(100)-oriented Ge slab with a 2×1 reconstruction and every dimer atom singly terminated by Cl, recoil ejection of GeCl from the surface, off-normal kick of 50° (from the outward normal, random open azimuth) applied to GeCl as a unit, 10.4 eV, 3 surface Ge-Ge bonds, Ge depth 2.03 Å below the highest atom, 1.28 nm² cell, T = 0 K, single run / r²SCAN molecular dynamics / force on the GeCl group directed back towards the surface at 19.91 fs 1.72 eV/Å / force on the GeCl group directed back towards the surface at 40.08 fs 0.68 eV/Å / force on the GeCl group directed back towards the surface at 61.48 fs -0.17 eV/Å / force on the GeCl group directed back towards the surface at 84.84 fs -0.09 eV/Å / force on the GeCl group directed back towards the surface at 106.15 fs 0.19 eV/Å / force on the GeCl group directed back towards the surface at 126.77 fs 0.40 eV/Å